Computed values

HSE06-D3(BJ)//r2SCAN+rVV10 predicts that the reaction O-H* + Ta(OEt)5 → O-Ta(OEt)4* + EtOH (first ligand exchange) on SiO₂(101) (α-cristobalite, 4.9 single silanols/nm²) (1.63 nm² cell) (remark: r2SCAN+rVV10 missed its lab check on barriers) has an energy barrier relative to the adsorbed reactants of 0.02 eV, an energy of the transition state with respect to the infinitely separated reactants of -1.62 eV and a back-reaction barrier from the surface-bound products of 0.47 eV.